hybrid DFT (HSE06) gives BaZr(PO4)2 [P-3m1] a calculated energy band gap of 5.68 eV.